DFT results

[SevenNet-l3i5 (machine-learned potential)] V3Ag (Cmmm) (remark: without LO-TO splitting): highest zone-center phonon = 315 cm⁻¹
[HSE06] SrAgZnGe2 (I-4m2) (remark: without LO-TO splitting): highest zone-center phonon = 231 cm⁻¹
[PET-OMAD-S (machine-learned potential)] IrRhPt10 (I4/mmm), +1.5% biaxial strain in the (001) plane (remark: without LO-TO splitting): highest zone-center phonon = 211 cm⁻¹
[HSEsol] SrCaMgGa (F-43m) (remark: without LO-TO splitting): highest zone-center phonon = 192 cm⁻¹
[PET-OMat-S (machine-learned potential)] IrCu2Al4 (Cmmm) (remark: without LO-TO splitting): highest zone-center phonon = 383 cm⁻¹
[PBEsol] α-germanium(II) telluride, -0.8% biaxial strain in the (10-10) plane (remark: without LO-TO splitting): highest zone-center phonon = 115 cm⁻¹; vs experiment: unstrained GeTe (rhombohedral, R3m): highest zone-centre phonon 123 cm⁻¹ (A1 mode, Raman)
[PBEsol] Ni2CoGa (F-43m) (remark: without LO-TO splitting): highest zone-center phonon = 265 cm⁻¹
[PBEsol] ordered SrCdSi0.5Ge0.5 (P4mm) (remark: without LO-TO splitting): highest zone-center phonon = 221 cm⁻¹